First-principles data

LDA run on ordered AlAs0.5Sb0.5 (R3m), +2% biaxial strain in the (11-20) plane finished: E_strained − E_unstrained = 8.336 meV per atom, average in-plane stress (tensile positive) = 2.557 GPa
optB88-vdW run on α-molybdenum(VI) oxide (remark: doubtful: it includes the strain energy of another functional's geometry) finished: ΔE relative to P21/c = 27.60 meV per atom
PBE run on HgAg5SbO6 (P-31c) finished: average volume per atom = 15.1 Å³ per atom
PBE run on Fe2AsO5 (I41/amd), on the lattice of Fe2PO5 finished: largest local magnetic moment (spin contribution) = 3.825 μB
r2SCAN run on Hf3Si3N8 (Imm2), at 4 GPa finished: average volume per atom = 10.9 Å³ per atom
rev-vdW-DF2 run on ordered Ge0.5Si2Sn0.5C2 (R3m) finished: length of lattice vector a = 3.092 angstrom, c-axis length = 48.62 angstrom, mass density = 4.354 g cm⁻³, average nearest-neighbor distance ⟨dNN⟩ = 1.986 angstrom
GFN1-xTB (tight binding) run on Ga4NPAs2 (I-4), +2% biaxial strain in the (001) plane, other dimensions held finished: E_strained − E_unstrained = 7.282 meV per atom, average in-plane stress (tensile positive) = 2.765 GPa
PBE run on GaInAsSb (R3m) finished: enthalpy of formation = -0.21 eV atom⁻¹
PBEsol run on Zn3Hf (Pm-3m) finished: min. optical phonon freq. at Γ (imag. as negative) = 114.3 cm⁻¹
PBE run on ordered Sn0.125Si0.375Ge0.5 (Pmm2), +2% biaxial strain in the (001) plane, other dimensions held finished: E_strained − E_unstrained = 8.544 meV per atom, average in-plane stress (tensile positive) = 2.816 GPa
HSE06@PBE run on Zn3CaO4 (Amm2) finished: computed Eg (direct) = 2.893 eV
PBE run on Pb2GeTe3 (P3m1) finished: average volume per atom = 33.4 Å³ per atom